Computed values

| Compound | Space group | Method | Remark | ΔHf [eV atom⁻¹] |
|---|---|---|---|---|
| tetragonal Ag2HgGeTe4 | I-42m, tetragonal | N12 | - | -0.08 |
| trigonal Ba2TeCl2 | P-3m1, trigonal | DFT (r2SCAN) | - | -2.60 |
| orthorhombic ordered AlP0.25As0.75 | Pmm2, orthorhombic | AM05 | - | -0.43 |
| rhombohedral MnMo3S8 | R-3m, rhombohedral | TM | doubtful: it includes the strain energy of another functional's geometry | -0.65 |
| cubic PtCuAgSb | F-43m, cubic | DFT (r2SCAN) | - | 0.00 |
| rhombohedral Ag2Pd3Sn2 | R3m, rhombohedral | OFR2 | - | -0.32 |
| cubic TiNb2Mo | F-43m, cubic | hybrid DFT (HSE06) | - | 0.04 |
| tetragonal Ti4AgZn | P4/mmm, tetragonal | rMS-RPBEl | doubtful: it includes the strain energy of another functional's geometry | -0.14 |
| monoclinic TaW3 | P2/m, monoclinic | r2SCAN+D3(BJ)-ATM | - | -0.08 |
| Mg2CuAlSe4 | I-42m | PBEsol+D3 | - | -0.88 |
| tetragonal CaLa2Zn | P4/mmm, tetragonal | WC | - | -0.10 |
| tetragonal CaMg2Au2 | I4/mmm, tetragonal | SCAN | - | -0.82 |
| BeCu2GeTe4 | I-4 | PBEsol+D3(BJ) | doubtful: it includes the strain energy of another functional's geometry | -0.02 |
| cubic LiZrRuBi | F-43m, cubic | vdW-DF-cx | - | -0.37 |
| Pt5Cu | P-62m | DFT-LDA | doubtful: it includes the strain energy of another functional's geometry | 0.03 |
| hexagonal HfVN2 | P-6, hexagonal | DFT (r2SCAN) | - | -1.30 |